First-principles data

Formula	Space group	Functional	Alloy formation enthalpy from the R3c parent compounds LiTaO₃ and LiNbO₃ [meV/atom]
Li2TaNbO6	R3	PET-MAD-S 1.6 (machine-learned potential)	2.081